Simulation summary

We ran r2SCAN on BaTi$_{2}$OTe$_{2}$ (P4/mmm, No. 123) and found that its E$_{form}$ is -1.8 eV/atom.
When intermetallic ScCuSn (P6$_{3}$mc, No. 186) is calculated with PBE, the calculated band gap E$_{g}$ is 0.0 eV.
We ran r2SCAN on Fe3Ir (Pm-3m) and found that its E$_{form}$ is 0.0 eV/atom.
We ran r2SCAN+rVV10 on UOCl$_{3}$ (P4$_{2}$/mnm, No. 136) and found that its shear modulus μ is 16 GPa and its Young's modulus (Y) is 40 GPa.
We ran HSE06 on the calcium titanium nitride Ca$_{4}$TiN$_{4}$ (P$\bar{1}$, No. 2) and found that its E$_{form}$ is -1.2 eV/atom.
When the iron beryllium boride FeBeB$_{4}$ (F$\bar{4}$3m, No. 216) is calculated with PBE, the D$_{calc}$ is 4.62 g/cc, the energy above the convex hull of competing phases is 377 meV/atom, the cohesive energy (E$_{coh}$) is 5.39 eV/atom and the density of states at the Fermi energy is 0.30 per eV per atom.
When Ba3Ca3GaBi2 (P-62m) is calculated with r2SCAN+rVV10, the D$_{calc}$ is 5.06 g/cc, the energy above the convex hull of competing phases is 5 meV/atom, the cohesive energy (E$_{coh}$) is 3.21 eV/atom and the density of states at the Fermi energy is 0.66 per eV per atom.
When KIrPtAs2 (I-4m2) (no spin) is calculated with r2SCAN, the D$_{calc}$ is 8.84 g/cc, the cohesive energy (E$_{coh}$) is 4.34 eV/atom and the density of states at the Fermi energy is 0.53 per eV per atom.
We ran r2SCAN on Tb2Ru2CuSi (C2/m) and found that its E$_{form}$ is -0.5 eV/atom.
When magnesium sulfate (P$\bar{4}$3m, No. 215) is calculated with HSE06, the calculated minimum direct band gap is 7.89 eV and the D$_{calc}$ is 3.13 g/cc. Experiment gives MgSO4 (phase not stated) a density of 2.96 g/cm³.
When NdPd2Ag5 (I4/mmm) is calculated with r2SCAN, the D$_{calc}$ is 10.25 g/cc, the energy above the convex hull of competing phases is 4 meV/atom and the density of states at the Fermi energy is 0.20 per eV per atom.
We ran r2SCAN+rVV10 on Tl6SBr4 (P4/mnc) and found that its net magnetic moment μ is 0.0 μ_B/atom.
When Mn2CoGa (P4/mmm) is calculated with PBE, the E$_{form}$ is -0.1 eV/atom.
When the lithium cobalt nickel silicide LiCoNi$_{3}$Si$_{3}$ (R3, No. 146) is calculated with PBE, the E$_{form}$ is -0.5 eV/atom.
When Cu3Cl4 (P21/c) is calculated with r2SCAN (remark: the magnetic order is undecided), the net magnetic moment μ is 0.1 μ_B/atom.
We ran PBE on the tantalum osmium silicide TaOsSi (Ima2, No. 46) and found that its net magnetic moment μ is 0.0 μ_B/atom.